Simulation summary

ScN (P42/mnm, #136), constrained to the GaN lattice
functional: mTASK
hole mass (harmonic mean over directions): 1.424 m_e

HgGeTe (Pmn21, #31)
functional: PBEsol
theoretical band gap: 0.0 eV

InZr2N (P63/mmc, #194), -0.5% uniaxial strain parallel to [0001]
functional: CHGNet 0.3.0 (machine-learned potential)
energy relative to the unstrained cell: 0.099 meV/atom
uniaxial stress, positive in tension: -0.378 GPa

Sn2VSe6 (C2/m, #12)
functional: PBEsol+SOC
theoretical band gap: 0.0 eV